Simulation summary

At the PBEsol level, Bi3O4I [P4/mmm] shows a static k value of 35.5. At the PBEsol level, beta′-MoO3 [P21/c] (+4.5% shear strain between [010] and [001]) shows a static k value of 181.5. In the lab, unstrained MoO3 (phase not stated) shows a static permittivity of 12 (77 K, at 10 kHz). According to r²SCAN, Ge2N2O [Cmc21] (+1% uniaxial strain along [010]) has a static k value of 7.1. According to PBEsol, GaVO4 [I-4] has a static k value of 5.6. At the r²SCAN level, Cs3Br2Cl [Cmcm] shows a static k value of 5.4. At the PBEsol level, FrK2F3 [P-3m1] shows a static k value of 8.2. At the r²SCAN level, BiNbO4 [I41/a] shows a static k value of 46.1. Measurements on BiNbO4 (Pnna) find a static permittivity of 42.7 (ceramic, microwave, with 0.8 wt% V2O5 sintering aid, sintered 960 C). According to PBEsol, Mg3Nb2O8 [R-3m] has a static k value of 8.8. At the r²SCAN level, Rb2HfCl6 [R-3] shows a static k value of 7.1. At the PBEsol level, Ba2BiTaO6 [R-3] (at 10 GPa) shows a static k value of 47.7. At the PBEsol level, ordered Sr0.5Ca0.5PbO3 [Pmc21] (on the lattice of SrCaTi2O6) shows a static k value of 22.2. According to r²SCAN, ordered Ga0.625Al0.375N [P3m1] has a static k value of 9.2.